r²SCAN-L run on MgBeZn4Se2Te4 [Cm, No. 8] (remark: doubtful) finished: hole effective mass (harmonic mean over directions) = 0.331 m_0
GAM run on Sr2LaRuO6 [R-3] (remark: not the ground state) finished: hole effective mass (harmonic mean over directions) = 3.700 m_0, highest spin moment of any atom = 2.134 μB